C6H16B2Cl4N2 (space group P-1), +1.5% biaxial strain in the (001) plane by r2SCAN+D3(BJ)-ATM => directionally averaged hole effective mass (harmonic mean) 3.929 m0
tetragonal Ta$_{2}$Si (space group I4/mcm, tetragonal), under uniaxial strain of -1.6% in the [100] direction by HISS => cell volume per atom 15.8 Å³/atom
rhombohedral Zr$_{2}$SrBaO$_{6}$ (space group R3m, rhombohedral), 10 GPa by HSE06+BSE => refractive index n at 589 nm with electron-hole interaction 2.203
monoclinic BiSbTe$_{2}$Se$_{2}$ (space group Cm, monoclinic) by PET-OMAD-S (machine-learned potential) (remark: doubtful: it relaxed to a cell whose proportions differ from the given one's by over 8%) => cell volume per atom 28.9 Å³/atom